otherwise clean 2×2-reconstructed GaAs(111)A, reaction C(CH3)3* → H* + CH2C(CH3)2(g) (β-hydride elimination; the group's β H atom goes to a surface As atom that is bonded to its site) at two bonded surface atoms (Ga-C(CH3)3 and bare As), surface supercell of 1.66 nm² / transition-state theory on HSE06-D3(BJ)//r²SCAN+rVV10 (remark: not checked against measurements) / log10 of the rate constant of crossing the barrier in s⁻¹ (400 °C): 0.5 / log10 of the rate constant of crossing the barrier in s⁻¹ (550 °C): 2.8 / log10 of the rate constant of crossing the barrier in s⁻¹ (700 °C): 4.4